Simulation summary

| Crystal | Space group | Case | Method | Remark | Result |
|---|---|---|---|---|---|
| orthorhombic As1 Ba1 Sb1 | Amm2, no. 38 | - | LDA | doubtful | N(E) within ~0.2 eV of E_F 0.304 states/eV per atom |
| rhombohedral Li4 Ra1 Sb2 | R-3m, no. 166 | +1% biaxial strain in the (0001) plane, other dimensions held | r2SCAN | without LO-TO splitting | top zone-centre optical mode 344 1/cm |
| tetragonal B2 Co2 Tb1 | I4/mmm, no. 139 | - | r2SCAN | not the ground state | N(E) within ~0.2 eV of E_F 0.979 states/eV per atom; spin polarisation near the Fermi level -66.36 %; maximum local spin moment 6.082 Bohr magnetons |
| rhombohedral B2 P1 Sb1 | R3m, no. 160 | -1% uniaxial strain along [11-20] | PBEsol | - | volume 14.5 Å³/atom |
| cubic copper selenophosphate | P-43m, no. 215 | - | PET-OMAD-S (machine-learned potential) | - | E_f -0.13 eV per atom |
| AgGeP | R3m | - | PET-OMAD-S (machine-learned potential) | - | E_f 0.18 eV per atom |
| Li2HgSnSSe3 | Cm | - | HSE06 | - | computed lowest direct bandgap 1.885 eV |
| monoclinic O4 Te1 Zn1 | P2/c, no. 13 | at 4 GPa | HSE06 | without LO-TO splitting | top zone-centre optical mode 835 1/cm |